Computed values

According to r2SCAN, the Ca–Ti complex (CaAl–TiAl) in AlN (aluminum nitride) (net charge 0 e) (remark: such values missed their lab check, which had only other elements) has an initial-state chemical shift of the aluminum 2p binding energy for one atom 2.8 Å from the centre of the defect, referenced to the perfect lattice of -0.14 eV, an initial-state chemical shift of the aluminum 2p binding energy for one atom 3.8 Å from the centre of the defect, referenced to the perfect lattice of 0.35 eV, an initial-state Al 2p core-level binding-energy shift relative to the perfect crystal, averaged over 2 atoms 4.1 Å from the defect center of 0.19 eV and an initial-state Al 2p core-level binding-energy shift relative to the perfect crystal, averaged over 2 atoms 4.4 Å from the defect center of 0.21 eV.

At the r2SCAN level, the C–Ca complex (CO–CaAl) in α-Al2O3 (net charge +1 e) (remark: such values missed their lab check, which had only other elements) shows an initial-state chemical shift of the aluminum 2p binding energy for one atom 2.2 Å from the centre of the defect, referenced to the perfect lattice of -0.29 eV, an initial-state chemical shift of the aluminum 2p binding energy for one atom 2.4 Å from the centre of the defect, referenced to the perfect lattice of 0.16 eV and an initial-state chemical shift of the aluminum 2p binding energy for one atom 2.6 Å from the centre of the defect, referenced to the perfect lattice of 0.87 eV.